Computed values

| Compound | Theory | Mean density of states in a window of roughly ±0.2 eV centred on E$_{F}$ [states/eV per atom] |
|---|---|---|
| C49 zirconium disilicide | LDA | 0.261 |